- monoclinic MgGeO<sub>3</sub>(001) (C2/m, No. 12), slab thickness = 22.9 Å: rigid-ion Morse (force field) surface energy 1.3 J m-2